- Al<sub>2</sub>Ni<sub>6</sub>Lu<sub>3</sub> [Im-3m, #229]: phonons alone in r2SCAN, at 300 K electron MFP at 300 K from r²SCAN 7.5 nm
- Ti6C5 [P-3m1], (0001) surface: r²SCAN WF 3.58 eV
- IrFeZr [Imma, #74]: r²SCAN magnetization M 0.00 μB/atom
- Li7W5O16 [P1]: r2SCAN+U V/N 10.5 Å3/atom
- ZnCu<sub>2</sub>SiSe<sub>3</sub>S(001) [Cm, #8]: r2SCAN+rVV10 surface energy σ 0.56 J/m²
- zinc-blende BiIn: r2SCAN+rVV10 compression modulus 38 GPa
- In<sub>2</sub>Mg<sub>2</sub>Se<sub>5</sub> [P-3m1, #164], compare: mixture: GGA-PBEsol PBEsol equilibrium volume 25.57 Å3/atom, formation energy calculated with the PBEsol functional -0.834 eV per atom
- chalcopyrite AgAlS2 [I-42d]: r2SCAN+rVV10 maximum directional lattice thermal conductivity at 300 K from the Boltzmann transport equation with r2SCAN 1.09 W/m·K
- NiCa<sub>3</sub>Li [P2<sub>1</sub>/m, #11]: r²SCAN magnetization M 0.00 μB/atom
- orthorhombic perovskite ScLaO<sub>3</sub>: r2SCAN+rVV10 ρ 5.83 g/cm^3, energy above the lowest-energy combination of other phases -72 meV/atom, E<sub>coh</sub> per atom 7.30 eV per atom; vs observed: density = 5.786 g/cm³ (perovskite, from unit-cell volume)
- ZnNi<sub>3</sub>La<sub>2</sub>Si<sub>4</sub> [P-4m2, #115]: r²SCAN shear modulus of elasticity 72 GPa, Young's modulus of elasticity 182 GPa
- MoMgO<sub>4</sub> [P-1, #2], treated as non-magnetic: r²SCAN enthalpy of formation -2.50 eV per atom; vs observed: MoMgO4 (C2/m): formation enthalpy = -329.9 kcal/mol (298 K)
- β1-AlCu<sub>3</sub>: r²SCAN magnetization M 0.00 μB/atom
- Sn<sub>2</sub>Sm<sub>2</sub>O<sub>7</sub> [Fd-3m, #227]: TASK (remark: 4f levels left out) calculated E<sub>g</sub>,dir^TASK − E<sub>g</sub>,fund^TASK 0.00 eV
- TbS [Pm-3m, #221], wavelength: 633, thickness: 10: GGA-PBEsol minimum ħω_p over polarizations 5.40 eV, median-to-maximum ratio of the plasma frequencies along the three principal axes 1, reflectivity R(λ = 633 nm) 15 %, LSPR quality factor −ε′/ε″ (λ = 633 nm) 0.00, lightness in CIE L*a*b* colour space 49, CIELAB a* -6
- RuNb<sub>4</sub>(111) [C2/m, #12]: r²SCAN WF 4.49 eV